Task: estimate the r2SCAN result for Ge₅SiC₂ (space group R3m) ((0001) biaxial strain, ε = -1%).
Answer: density of states within about 0.2 eV of the Fermi level 0.102 states/eV per atom